Calculated properties

- NiAu₅Cu₆ [Cmmm, No. 65], (010) surface, 11.7 Å thick film: HISS (remark: doubtful: it includes the strain energy of another functional's geometry) surface formation energy 1.20 J m⁻²
- ZrNbO4 [C2/m], (001) surface, 12.8 Å film: HISS (remark: doubtful: it includes the strain energy of another functional's geometry) surface formation energy 1.10 J m⁻²
- LaRhNiP₂ [P4/nmm, No. 129], (100) surface, 10.2 Å thick film: PBEsol surface formation energy 1.35 J m⁻²
- ZnSe (zinc monoselenide) [R3m, No. 160], (112̄0) surface, 4.0 Å thick film: PBEsol surface formation energy 0.32 J m⁻²; vs experiment: ZnSe (F-43m): surface energy 0.6 J/m² ((110) face, fracture energy, fracture experiments)
- CoPt₃Ni₂ [C2/m, No. 12], (100) surface, 6.5 Å thick film: PBEsol surface formation energy 1.93 J m⁻²
- HfIr₂Zn [Fm3̄m, No. 225], (110) surface, 6.6 Å thick film: HSE06 (remark: doubtful: it includes the strain energy of another functional's geometry) surface formation energy 2.35 J m⁻²
- LaZnPO [P4/nmm, No. 129], (101) surface, 10.9 Å thick film: AM05 (remark: doubtful: it includes the strain energy of another functional's geometry) surface formation energy 0.97 J m⁻²
- SrCaCr₂O₈ [I4̄m2, No. 119], (100) surface, 3.7 Å thick film: r²SCAN surface formation energy 0.37 J m⁻²
- Ca₄Mg₃ [R3̄, No. 148], (112̄0) surface, 14.9 Å thick film: HSE06 (remark: doubtful: it includes the strain energy of another functional's geometry) surface formation energy 0.60 J m⁻²
- CoPd₄Ni₃ [P3m1, No. 156], (112̄0) surface, 3.9 Å thick film: PBEsol surface formation energy 2.13 J m⁻²
- MgZnSi₂O₆ [C2/c, No. 15], (001) surface, 9.9 Å thick film: r2SCAN+rVV10 surface formation energy 1.51 J m⁻²
- Sc₂Pt₃Sn [P3̄m1, No. 164], (101̄0) surface, 4.0 Å thick film: PBEsol surface formation energy 1.42 J m⁻²
- Cd₄FeOSe₄ [I4̄, No. 82], (100) surface, 4.5 Å thick film: CHGNet 0.3.0 (machine-learned potential) surface formation energy 0.25 J m⁻²
- ScCo₄Sn₂Ge₄ [I4̄2m, No. 121], (001) surface, 12.4 Å thick film: r2SCAN+rVV10 surface formation energy 1.58 J m⁻²
- Hf₅TiN₅ [C2/m, No. 12], (100) surface, 9.4 Å thick film: HSEsol (remark: doubtful: it includes the strain energy of another functional's geometry) surface formation energy 3.22 J m⁻²
- CaRu₂GeAs [I4mm, No. 107], (100) surface, 4.2 Å thick film: r²SCAN surface formation energy 1.67 J m⁻²